crystal  space group  system  functional  remark  result
CsRbS  #131  -  DFT-LDA  -  average volume per atom 38.3 Å^3/atom
SrAg2SnSi  #107  with the lattice vectors of SrMg2SnSi  SCAN+rVV10  doubtful  electronic DOS in a window of about ±0.2 eV centered on the Fermi energy 0.363 states/eV per atom
RbIBr2  P63/mmc  -  rev-vdW-DF2  -  formation energy -1.16 eV/atom
Au6Zn2Cu  #2  -  r2SCAN meta-GGA  -  electronic DOS in a window of about ±0.4 eV centered on the Fermi energy 0.274 states/eV per atom; highest Gamma-point phonon wavenumber of the calculated cell 179.3 cm-1
RuNO2F6  #65  6 GPa  HSE06+D3(BJ)  -  magnetic moment per atom 0.30 μ_B/atom
Fe2CrCSn  #123  +3% uniaxial strain parallel to [001]  r2SCAN meta-GGA  -  average volume per atom 12.7 Å^3/atom
Li2BeS2  #72  -  r2SCAN meta-GGA  -  formation energy -1.34 eV/atom
AuInSn  #10  -  PET-MAD-S 1.6 (machine-learned potential)  -  average volume per atom 23.5 Å^3/atom
zinc blende CdSe  -  ε_biax = +2.4% in the (110) plane, all other strains zero  r2SCAN meta-GGA  -  average distance from each atom to its closest neighbor 2.695 Å; shortest Se–X distance (X in the first shell) 2.695 Å; maximum first-shell Se–neighbour separation r_max 2.706 Å
CaB2SiS6  #1  -  evGW0@r2SCAN  -  calculated band gap Eg 4.47 eV
TiPtS3Se  #156  (0001)-plane biaxial strain: -0.8%  HSE06+D3(BJ)  -  calculated band gap Eg 0.60 eV
Ti3Ru  #71  -  MACE-MPA-0 (machine-learned potential)  without LO-TO splitting  highest Γ-point phonon frequency 219 cm-1